Computed values

Sc<sub>2</sub>TcAg (Fm-3m) | r²SCAN | V/N 18.0 Å3/atom
Sr3Ag4Te (R-3m) | r²SCAN+rVV10 | V/N 28.9 Å3/atom